Ba2GaAl in R3m (under biaxial strain of +1.5% in the (0001) plane) was studied in PBEsol, where its lowest q = 0 optical phonon frequency ν_opt (minus sign if imaginary) equals 51.44 cm⁻¹.
Within PBEsol, zirconium(IV) silicate in I-4m2 is found to have a lowest q = 0 optical phonon frequency ν_opt (minus sign if imaginary) of 48.84 cm⁻¹.
Within PBEsol, NbNiCo4 in F-43m is found to have a lowest q = 0 optical phonon frequency ν_opt (minus sign if imaginary) of 80.08 cm⁻¹.
Mg2HgZnSe4 in P3m1 was studied in r²SCAN, where its lowest q = 0 optical phonon frequency ν_opt (minus sign if imaginary) equals 23.57 cm⁻¹, its lattice thermal conductivity (κ_xx + κ_yy + κ_zz)/3 at room temperature equals 2.555 W/(m·K), its κ_lat ⊥ c at room temperature equals 3.299 W/(m·K) and its mean κ_lat of the monoisotopic crystal at room temperature equals 2.648 W/(m·K).
Within r²SCAN, Y3AsBi2 in P-3m1 is found to have a lowest q = 0 optical phonon frequency ν_opt (minus sign if imaginary) of 71.28 cm⁻¹.
NiZrF6 in Fm-3m (under biaxial strain of -0.75% in the (001) plane) was studied in PBEsol, where its lowest q = 0 optical phonon frequency ν_opt (minus sign if imaginary) equals -53.73 cm⁻¹.
Within SOGGA, Ag2RbPS4 in I-42m (on the lattice of Na2RbPS4) is found to have a lowest q = 0 optical phonon frequency ν_opt (minus sign if imaginary) of -27.44 cm⁻¹, an average high-frequency dielectric constant of 5.853, an orientationally averaged refractive index in the long-wavelength limit of 2.419 and an optical anisotropy Δn (n_e − n_o) of -0.190.
Within SevenNet-l3i5 (machine-learned potential), Sr3InO in Pm-3m (under biaxial strain of -1% in the (001) plane) is found to have a lowest q = 0 optical phonon frequency ν_opt (minus sign if imaginary) of 68.79 cm⁻¹.
CsKPdGe2 in P-6m2 (under biaxial strain of -1% in the (10-10) plane) was studied in B3LYP, where its lowest q = 0 optical phonon frequency ν_opt (minus sign if imaginary) equals 17.56 cm⁻¹.
HfSnS2Te2 in P3m1 was studied in r²SCAN+D3(BJ), where its lowest q = 0 optical phonon frequency ν_opt (minus sign if imaginary) equals 16.77 cm⁻¹.
Within MACE-MPA-0 (machine-learned potential), Ba2LaBiO6 in R-3 is found to have a lowest q = 0 optical phonon frequency ν_opt (minus sign if imaginary) of 37.67 cm⁻¹.
Within PBEsol, Nb4W in I4/m (under biaxial strain of +0.75% in the (001) plane) is found to have a lowest q = 0 optical phonon frequency ν_opt (minus sign if imaginary) of 144.4 cm⁻¹.
MgZrIrAl in F-43m was studied in r²SCAN, where its lowest q = 0 optical phonon frequency ν_opt (minus sign if imaginary) equals 150.8 cm⁻¹.
Within PBEsol, In3GaAlN5 in R3m is found to have a lowest q = 0 optical phonon frequency ν_opt (minus sign if imaginary) of 55.93 cm⁻¹.
Within r²SCAN, FrAu2CuSe2 in C2/m (uniaxially strained by -2% along [010]) is found to have a lowest q = 0 optical phonon frequency ν_opt (minus sign if imaginary) of 35.22 cm⁻¹, an average high-frequency dielectric constant of 5.341 and an orientationally averaged refractive index in the long-wavelength limit of 2.311.
Within r²SCAN+rVV10, MoOBr2I2 in C2/m (under biaxial strain of +1.5% in the (001) plane) is found to have a lowest q = 0 optical phonon frequency ν_opt (minus sign if imaginary) of -184.7 cm⁻¹.